compound & system & functional & remark & result \\
\hline
amorphous InGaZnO_x (In/Ga/Zn molar ratio 2/3/1) & In atom (bonded to 4 O; to 5 O without the defect; 2.21 Å from the defect) at an O vacancy (charge 0; the missing O was bonded to 3 In; nearest metals In at 1.4 Å, In at 2.1 Å, In at 2.2 Å, Ga at 3.1 Å and Zn at 3.3 Å) & HSE06 on r2SCAN geometries & such values missed their lab check, which had only other elements; a learned potential made the glass & ¹¹⁵In C_Q 129 MHz \\
amorphous indium-zinc oxide (1:5 In:Zn) & In atom (bonded to 5 O at 2.06 to 2.21 Å), defect-free, quenched sample 6 & HSE06 on r2SCAN geometries & such values missed their lab check, which had only other elements; a learned potential made the glass; the sign means little, as η is near 1 & ¹¹⁵In C_Q 183 MHz \\
amorphous indium-zinc oxide (2:1 In:Zn) & In atom (bonded to 5 O; 3.41 Å from the defect) at an O vacancy with one H 2.7 Å away (charge -1; as H on metal; the missing O was bonded to 3 In and 1 Zn; the metals nearest to the vacant site are In at 1.5 Å, In at 2.1 Å, Zn at 2.2 Å, In at 2.4 Å and In at 3.7 Å) & r2SCAN meta-GGA & such values missed their lab check, which had only other elements; a learned potential made the glass; it may ionize in a larger cell; metals trap two of the electrons, and in HSE06 such forms are almost never as stable as charge +1 & ¹¹⁵In C_Q -122 MHz; quadrupolar asymmetry parameter η$_Q$ 0.62 \\
amorphous indium-zinc oxide (1:3 In:Zn) & In atom (bonded to 5 O at 2.09 to 2.22 Å), defect-free, quenched sample 7 & r2SCAN meta-GGA & such values missed their lab check, which had only other elements; a learned potential made the glass & ¹¹⁵In C_Q 149 MHz; quadrupolar asymmetry parameter η$_Q$ 0.38 \\
amorphous InGaZnO_x (In/Ga/Zn molar ratio 10/1/1) & In atom (bonded to 5 O; 3.16 Å from the defect) at an O vacancy holding two H (charge 0; as two H on metals; the missing O was bonded to 2 In and 1 Ga; nearest metals In at 1.8 Å, In at 2.1 Å, Ga at 2.9 Å, In at 3.2 Å and In at 3.5 Å) & LAK on r2SCAN geometries & such values missed their lab check, which had only other elements; a learned potential made the glass & ¹¹⁵In C_Q -218 MHz \\
amorphous In-Zn oxide (In:Zn = 5:1) & In atom (bonded to 5 O at 2.07 to 2.20 Å), defect-free, quenched sample 5 & r2SCAN meta-GGA & such values missed their lab check, which had only other elements; a learned potential made the glass & ¹¹⁵In C_Q 122 MHz; quadrupolar asymmetry parameter η$_Q$ 0.30 \\
amorphous In-Zn oxide (In:Zn = 1:1) & In atom (bonded to 5 O at 2.06 to 2.33 Å), defect-free, quenched sample 7 & HSE06 on r2SCAN geometries & such values missed their lab check, which had only other elements; a learned potential made the glass; the sign means little, as η is near 1 & ¹¹⁵In C_Q -174 MHz \\
amorphous InGaZnO_x (In/Ga/Zn molar ratio 3/1/1) & In atom (bonded to 5 O; 3.17 Å from the defect) at an O vacancy holding one H (charge -1; as H on metal; the missing O was bonded to 2 In, 1 Ga and 1 Zn; nearest metals Zn at 2.0 Å, Ga at 2.1 Å, In at 2.3 Å, In at 2.5 Å and In at 3.2 Å) & r2SCAN meta-GGA & such values missed their lab check, which had only other elements; a learned potential made the glass; it may ionize in a larger cell; metals trap two of the electrons, and in HSE06 such forms are almost never as stable as charge +1 & ¹¹⁵In C_Q 268 MHz; quadrupolar asymmetry parameter η$_Q$ 0.58 \\